compound  space group  system  functional  result
wurtzite boron monophosphide  -  +1.6% [0001] uniaxial strain, lateral dimensions fixed  PBEsol  energy relative to the unstrained cell 4.060 meV/atom; uniaxial stress, positive in tension 7.088 GPa
damiaoite (PtIn$_2$)  -  +2.25% axial strain in the [110] direction  MACE-MPA-0 (machine-learned potential)  energy relative to the unstrained cell 2.842 meV/atom; uniaxial stress, positive in tension 1.819 GPa
1T-platinum(IV) sulfide  P$\bar{3}$m1  +3% (10$\bar{1}$0) biaxial strain  SCAN+rVV10  energy relative to the unstrained cell 13.62 meV/atom; mean in-plane stress, positive in tension 3.346 GPa
PtNi  R-3m  -1% biaxial strain in the (11-20) plane  SevenNet-l3i5 (machine-learned potential)  energy relative to the unstrained cell 2.909 meV/atom; mean in-plane stress, positive in tension -3.448 GPa
sodium copper carbide (NaCuC$_2$)  P4/mmm  +1% axial strain in the [100] direction  mBEEF  energy relative to the unstrained cell 0.245 meV/atom; uniaxial stress, positive in tension 0.568 GPa
indium gallium phosphide (InGa$_2$P$_3$)  Cmc2$_1$  +1.2% (100) biaxial strain  r2SCAN  energy relative to the unstrained cell 3.401 meV/atom; mean in-plane stress, positive in tension 2.043 GPa
sodium mercury selenide (Na$_2$HgSe$_2$)  I4/mmm  -0.8% (001) biaxial strain  PBEsol  energy relative to the unstrained cell 0.609 meV/atom; mean in-plane stress, positive in tension -0.427 GPa
mercury cadmium oxide (HgCd$_3$O$_4$)  Pmmm  +1.5% axial strain in the [010] direction  PBEsol  energy relative to the unstrained cell 0.740 meV/atom; uniaxial stress, positive in tension 1.203 GPa
Sn$_2$Ge$_7$Si$_3$  P3m1  +1.5% shear deformation between [1$\bar{1}$00] and [11$\bar{2}$0]  GFN1-xTB (tight binding)  energy relative to the unstrained cell 0.192 meV/atom; shear stress 0.291 GPa
Zn$_2$SSe  P3m1  +2.25% axial strain in the [0001] direction  PBEsol  energy relative to the unstrained cell 3.306 meV/atom; uniaxial stress, positive in tension 2.596 GPa
Mg2ScSn  P4/mmm  +2.4% biaxial strain in the (001) plane, other dimensions held  CHGNet 0.3.0 (machine-learned potential)  energy relative to the unstrained cell 7.190 meV/atom; mean in-plane stress, positive in tension 1.972 GPa
InAlPAs  Pmm2  (001)-plane biaxial strain: +3%, cell clamped out of plane  PET-OMAD-S (machine-learned potential)  energy relative to the unstrained cell 18.74 meV/atom; mean in-plane stress, positive in tension 3.923 GPa